At the rev-vdW-DF2 level, an ordered monolayer of the phosphonic acid C8H19O3P (R-PO(OH)2 → RPO3H* + ½ H2, R = octyl) on clean Cu(100) single-crystal surface (3.94 molecules per nm², 1 per cell) (remark: this kind of calculation missed its lab check; such tilts were far too large) shows a tilt of the tails from the surface normal of 49 degrees.